[r2SCAN+rVV10] Cu2GeTe3(010) grown on tetragonal GeO2(110), coincidence cell 2 (remark: this method failed a lab check: work of separation): work of separation = 0.327 J/m²
[r2SCAN+rVV10] Au(100) grown on SrZn2P2(0001) (remark: this method failed a lab check: work of separation): work of separation = 1.50 J/m²
[r2SCAN+rVV10] MgO(100) grown on La4O4Se3(100): work of separation = 0.413 J/m², shortest distance across = 2.38 Å, interface dipole = -0.215 eV
[r2SCAN+rVV10] Fm-3m HfO2(110) on F-43m ZnSe(110): work of separation = 0.662 J/m², shortest distance across = 1.89 Å, interface dipole = -0.899 eV
[r2SCAN+rVV10] MnPt(001) grown on YPt3(100): work of separation = 5.38 J/m², shortest distance across = 2.67 Å, contact potential = -1.03 eV
[r2SCAN+rVV10] Mg2Sn(111) grown on KMgF3(100): work of separation = 0.678 J/m², shortest distance across = 2.07 Å, interface dipole = 1.23 eV
[r2SCAN+rVV10] TbAsO4(110) grown on SnO2(100), coincidence cell 2: work of separation = 1.84 J/m², shortest distance across = 2.11 Å, interface dipole = -0.582 eV
[r2SCAN+rVV10] Mg(0001) on HfC(001) (rock salt structure): work of separation = 1.64 J/m², work of adhesion (at most twice the metal's surface energy) = 1.33 J/m², contact angle = 0 degrees, spacing = 2.37 Å
[r2SCAN+rVV10] CaO(100) grown on AlF3(10-14), coincidence cell 3: work of separation = 0.665 J/m², shortest distance across = 1.80 Å, interface dipole = -3.14 eV
[r2SCAN+rVV10] Li3As(0001) grown on hexagonal CdS(11-20): work of separation = 0.714 J/m², shortest distance across = 2.33 Å, interface dipole = -1.49 eV
[r2SCAN+rVV10] Mo(110) on SrHfO3(001) (orthorhombic perovskite structure) (remark: this method failed a lab check: a work of adhesion's change between two substrates): work of separation = 1.93 J/m², work of adhesion (at most twice the metal's surface energy) = 1.93 J/m², contact angle = 115 degrees
[r2SCAN+rVV10] SnO2(101)/Os(0001) interface (remark: this method failed a lab check: a work of adhesion's change between two substrates): work of separation = 2.40 J/m², work of adhesion (at most twice the metal's surface energy) = 2.40 J/m², contact angle = 110 degrees
[r2SCAN+rVV10] NaCl(100) grown on TmOI(001): work of separation = 0.251 J/m², shortest distance across = 3.40 Å, interface dipole = 0.153 eV
[r2SCAN+rVV10] F-43m TiPtSn(110) on Pm-3m TlBr(110): work of separation = 1.13 J/m², shortest distance across = 2.44 Å, interface dipole = 0.252 eV
[r2SCAN+rVV10] AlF3(01-12) grown on t-HfO2(100): work of separation = 0.588 J/m², shortest distance across = 2.18 Å, interface dipole = -0.638 eV
[r2SCAN+rVV10] Rb2PbCl6(111) grown on hexagonal MoTe2(0001): work of separation = 0.288 J/m², shortest distance across = 3.76 Å, interface dipole = 0.787 eV
[r2SCAN+rVV10] Na2S(110) grown on CuInS2(110): work of separation = 0.711 J/m², shortest distance across = 2.50 Å, interface dipole = -1.41 eV
[r2SCAN+rVV10] NiSb2(010) grown on HfS2(0001) (remark: this method failed a lab check: work of separation): work of separation = 0.300 J/m²
[r2SCAN+rVV10] F-43m ScPtSb(110) on F-43m InAs(110), fit 2: work of separation = 1.31 J/m², shortest distance across = 2.57 Å, interface dipole = -0.0600 eV
[r2SCAN+rVV10] AlF3(0001) grown on Rb2O(111): work of separation = 1.83 J/m², shortest distance across = 1.71 Å, interface dipole = 4.05 eV
[r2SCAN+rVV10] ZrRu(110) grown on ilmenite-type CaSnO3(10-14) (remark: this method failed a lab check: work of separation): work of separation = 2.90 J/m²
[r2SCAN+rVV10] YGe(111) grown on PtTe2(0001): work of separation = 0.962 J/m², shortest distance across = 2.69 Å, contact potential = -0.730 eV
[r2SCAN+rVV10] cubic NbN(100) grown on Cs2S(001) (remark: this method failed a lab check: work of separation): work of separation = 0.513 J/m²
[r2SCAN+rVV10] C2/m CoGe(001) on Fm-3m Cu(110), fit 3: work of separation = 3.56 J/m², shortest distance across = 2.29 Å, contact potential = -0.423 eV